BaAgCrTe3 (space group P21/m) | GGA-PBEsol | a-axis length: 8.075 angstrom | b lattice parameter: 4.274 angstrom | lattice parameter c: 9.993 angstrom | ρ: 6.853 g cm⁻³ | avg. NN distance r$_{NN}$: 2.859 angstrom | angle β between the conventional lattice vectors a and c: 107.2 deg
CrCdO6I (space group P312) | r²SCAN (remark: not the ground state) | a-axis length: 5.107 angstrom | lattice parameter c: 4.829 angstrom
chalcopyrite silver indium telluride, Sb on the Te site, 1 in 16 | r²SCAN (remark: doubtful: the k-mesh, or the interpolation on it, may be too coarse) | a-axis length: 6.526 angstrom | lattice parameter c: 12.80 angstrom
MnFeGa12 (space group Amm2) | r²SCAN | a-axis length: 8.931 angstrom | b lattice parameter: 7.400 angstrom | lattice parameter c: 6.490 angstrom
Sc$_{6}$PtSe$_{2}$ (space group P$\bar{6}$2m, no. 189) | r²SCAN | a-axis length: 7.514 angstrom | lattice parameter c: 3.718 angstrom
MgTi2Nb (space group P4/mmm), Hf substituting for Ti, 1 in 16 | r²SCAN | a-axis length: 3.320 angstrom | lattice parameter c: 6.818 angstrom | average nearest-neighbor distance at the 13-coordinate dopant site: 3.076 angstrom | ΔV/V (per-atom volumes): 0.895 %
Li$_{2}$Cd$_{2}$PSb (space group R3m, no. 160) | r²SCAN | a-axis length: 4.525 angstrom | lattice parameter c: 22.13 angstrom
Th2Pd2In (space group P4/mbm), Ga substituting for In, 1 in 6 | r²SCAN | a-axis length: 7.863 angstrom | lattice parameter c: 3.861 angstrom | average nearest-neighbor distance at the 14-coordinate dopant site: 3.401 angstrom | ΔV/V (per-atom volumes): -0.723 %
LaScNiP$_{2}$ (space group P6$_{3}$mc, no. 186) | r²SCAN | a-axis length: 4.024 angstrom | lattice parameter c: 13.57 angstrom
B$_{2}$PSb (space group R3m, no. 160), Ge on the Sb site, 1 in 7 | r²SCAN | a-axis length: 3.431 angstrom | lattice parameter c: 17.05 angstrom | average nearest-neighbor distance at the 4-coordinate dopant site: 2.077 angstrom | ΔV/V (per-atom volumes): -2.372 %
Au2Cu2Sn3Bi (space group P3m1) | r²SCAN | a-axis length: 4.324 angstrom | lattice parameter c: 10.61 angstrom
Al$_{4}$Nb$_{3}$C$_{6}$ (space group R$\bar{3}$m, no. 166) | r²SCAN | a-axis length: 3.258 angstrom | lattice parameter c: 47.81 angstrom
LaCuO2 (space group P63/mmc), Ni substituting for Cu, 1 in 8 | r²SCAN | a-axis length: 3.848 angstrom | lattice parameter c: 11.27 angstrom | average nearest-neighbor distance at the 2-coordinate dopant site: 1.771 angstrom | ΔV/V (per-atom volumes): -0.073 %
cesium cobalt trichloride (CsCoCl$_{3}$) (space group P6$_{3}$/mmc, no. 194) | GGA-PBEsol | a-axis length: 7.128 angstrom | lattice parameter c: 5.782 angstrom [observed: a = 7.19, c = 6.03 Å (hexagonal, CsNiCl3 type)]
NbRu$_{3}$Si$_{2}$ (space group P4/mmm, no. 123), Mn on the Ru site (13-fold site), 1 in 12 | r²SCAN | a-axis length: 2.922 angstrom | lattice parameter c: 9.361 angstrom | average nearest-neighbor distance at the 13-coordinate dopant site: 2.702 angstrom | ΔV/V (per-atom volumes): -0.868 %
InGaAs$_{2}$ (space group R$\bar{3}$m, no. 166) | r²SCAN | a-axis length: 3.885 angstrom | lattice parameter c: 19.19 angstrom | ρ: 6.642 g cm⁻³ | avg. NN distance r$_{NN}$: 2.717 angstrom | minimum distance between any two atoms: 2.677 angstrom
Ba$_{2}$ScAuO$_{6}$ (space group Fm$\bar{3}$m, no. 225), F on the O site, 1 in 24 | r²SCAN | a-axis length: 8.221 angstrom | average nearest-neighbor distance at the 2-coordinate dopant site: 2.158 angstrom | ΔV/V (per-atom volumes): 1.197 %
Cu$_{3}$AsSe$_{4}$ (space group I$\bar{4}$2m, no. 121), P on the Se site, 1 in 16 | r²SCAN | a-axis length: 5.535 angstrom | lattice parameter c: 11.04 angstrom | average nearest-neighbor distance at the 4-coordinate dopant site: 2.245 angstrom | ΔV/V (per-atom volumes): -1.264 %
MgTl2Cl4 (space group C2/m), O substituting for Cl (2-fold site), 5% O | HSE06 | a-axis length: 13.06 angstrom | b lattice parameter: 3.836 angstrom | lattice parameter c: 8.427 angstrom | average nearest-neighbor distance at the 2-coordinate dopant site: 2.035 angstrom | ΔV/V (per-atom volumes): -1.885 %
CoPt3 (space group Pm-3m), Ta substituting for Co, 1 in 8 | r²SCAN | a-axis length: 3.885 angstrom | average nearest-neighbor distance at the 12-coordinate dopant site: 2.756 angstrom | ΔV/V (per-atom volumes): 1.142 %
Fe$_{3}$Ni$_{20}$B$_{6}$ (space group Fm$\bar{3}$m, no. 225) | GGA-PBEsol | a-axis length: 10.33 angstrom [observed: a = 10.501 Å (Cr23C6 type)]
Cs$_{3}$Li$_{3}$As$_{2}$ (space group R$\bar{3}$m, no. 166), Zn on the Li site, 1 in 12 | GGA-PBEsol | a-axis length: 6.433 angstrom | lattice parameter c: 22.33 angstrom | average nearest-neighbor distance at the 2-coordinate dopant site: 2.334 angstrom | ΔV/V (per-atom volumes): 0.280 %
CdZn$_{3}$S$_{3}$Se (space group P3m1, no. 156) | HSE06 | a-axis length: 3.951 angstrom | lattice parameter c: 26.11 angstrom
ScPt$_{6}$Zn (space group P4/mmm, no. 123) | r²SCAN | a-axis length: 3.943 angstrom | lattice parameter c: 7.843 angstrom